Task: estimate the rev-vdW-DF2 result for the reaction Ti(NH)I* + H* → Ti(NH)* + HI* on N/Ti-terminated TiN(100) (remark: this method puts whole depositions too far uphill).
Answer: reaction energy (each species adsorbed separately) 2.52 eV

Q: What does rev-vdW-DF2//r2SCAN+rVV10 give for the etch step (*O)3SiF + HCl(g) → (*O)2SiClF + *OH (HCl breaking the Si-O back bond) on a-SiO2, surface OH number density = 4.1 per nm² (bonded neighbors of one Si in the initial state: F (1.58 Å), O (1.60 Å), O (1.61 Å), O (1.63 Å), lateral cell area 1.45 nm²) (remark: r2SCAN+rVV10 missed its lab check on barriers; one patch of a glass that a learned potential made; one site of one small amorphous model; the reference surface relaxed to a lower form; the surface is metastable, as it has a lower form)?
A: The activation barrier (from the adsorbed state) is 1.27 eV, the transition-state energy (relative to the separated reactants) is 0.98 eV and the reverse barrier is 1.66 eV.

Q: What does HSE06 on r2SCAN geometries give for an O atom (bonded to 1 In, 1 Ga and 1 Zn; 2.74 Å from the defect) at interstitial H (charge -1; as a hydroxyl; nearest metals Ga at 2.4 Å, In at 2.6 Å, Ga at 2.7 Å, Zn at 2.8 Å and In at 3.3 Å) in amorphous form of InGaZnO4 (remark: such values missed their lab check; a learned potential made the glass; it may ionize in a larger cell; metals trap two of the electrons, and in HSE06 such forms are almost never as stable as charge +1)?
A: The quadrupole coupling C_Q of ¹⁷O is 6.31 MHz.

Q: What does r2SCAN+rVV10//PBE0-D3(BJ) give for the gas-phase reaction Al(Me-amd)I2 → Al(CH3)I2 + CH3NCNCH3 (Me-amd: N,N'-dimethylacetamidinate) (remark: not checked against measurements)?
A: The reaction enthalpy at 298 K is 280.0 kJ/mol.

Q: What does r2SCAN+rVV10 give for the removal of one surface atom as H2O(g) on pristine rutile TiO2(110) after adsorption of 5.2 HCl/nm² (1.15 nm² surface cell) (remark: not checked against measurements; a rebuilt layer, which a real surface needn't reach; an upper bound; sensitive to the slab's thickness)?
A: The removal energy (at the easiest site found, with any ligands taken from the surface) is 1.30 eV.

Task: estimate the GGA-PBEsol result for fcc rhodium bicrystal with a Σ3 [1-10] asymmetric tilt boundary joining (7 7 -11) and (-5 -5 13) planes (remark: not checked against measurements).
Answer: work of separation 4.41 J/m²

Task: estimate the G0W0@r2SCAN + r2SCAN relaxation energies result for a substitutional nitrogen impurity at the oxygen site in Hf1 O4 Zr1 (P21, no. 4) (ordered alloy structure, 2a position with a local environment of 2 Zr, 1 Hf and 1 O, site–neighbour distances averaging 2.21 Å) (remark: a charge may not be stable; the host's gap may be too narrow; not converged with the cell's size; not checked against measurements).
Answer: transition level above valence band (+3/+2) 1.70 eV, transition level above valence band (+2/+1) 1.57 eV and transition level above valence band (+1/0) 2.01 eV

Q: What does rev-vdW-DF2//r2SCAN+rVV10 give for Cl-substituted m-HfO2(-111), initially bare, with 5.3 O per nm² removed and 2 Cl added for each (1.31 nm² surface cell) (remark: a rebuilt layer, which a real surface needn't reach)?
A: The shift of the vacuum level from the unmodified surface (against the potential deep in the slab) is 2.07 eV.

Task: estimate the RPBE//r2SCAN+rVV10 result for the etch step (*Si)GeCl3 + *Si-Cl → *Si-*Si + GeCl4(g), where the two that stay were already bonded before the step (GeCl4 leaving, with a neighbour's Cl; once the site has reacted with 2 Cl2; Ge in place of the reacting Si atom) on dimer-reconstructed Si(100)-(2×1) surface with each dimer atom capped by one Cl (1.18 nm² surface cell) (remark: not checked against measurements; includes the strain of a crowded layer).
Answer: reaction energy (to the separated products, at the best site found) -2.71 eV and reaction energy (to the adsorbed products, before desorption) -1.94 eV

Task: estimate the transition-state theory on rev-vdW-DF2//r2SCAN+rVV10 result for the reaction Mo(C6H6)2 → C12H11Mo* + H* (by C-H scission) at a full inhibitor layer of bis(dimethylamino)dimethylsilane (bound by SiMe2(NMe2)2 → SiC6H17N2* + ½ H2; 2.0 per nm²), less one molecule per cell, on bare Mo(110) slab (A = 1.54 nm², P = 10 Pa) (remark: not checked against measurements; an unconfirmed saddle; its electronic state is in doubt; the inhibitors move aside, over an unknown barrier; with estimated vibrations).
Answer: log10 of the reverse rate constant in s⁻¹ (250 °C) 12.3

Task: estimate the GGA-PBEsol result for an individual Ru ad-atom on Ru(0001) whose topmost layer has one in four atoms replaced by Pb (remark: the added element's arrangement is assumed).
Answer: distance to the nearest Ru atom (at the easiest hop's saddle) 2.19 Å, height above the clean surface's outermost atom (at the easiest hop's saddle) 1.08 Å, Bader charge (at the easiest hop's saddle) -0.12 e and magnitude of its Hirshfeld spin moment (at the easiest hop's saddle) 0.00 μB

Task: estimate the PBEsol ΔSCF on r2SCAN+rVV10 geometries result for a surface N atom (bonded to H and 4 Ta; 0.3 Å above the adsorbate-free surface's top heavy atom) beside reacted HCOOH (split into CHO2 (on Ta) and H (on N)) on clean, distorted cubic TaN(100) surface (coverage 0.65 × 10¹⁴ cm⁻²) (remark: its lab check passed, but had no case like this; the thin slab distorts; the surface is metastable, as it has a lower form; the slab is probably too thin, so it may be 0.4 eV off; other products may be lower).
Answer: core-level N 1s binding energy (from the Fermi level, calibrated to one measured line) 398.70 eV and core-level N 1s binding-energy shift (relative to the substrate's own line) 0.06 eV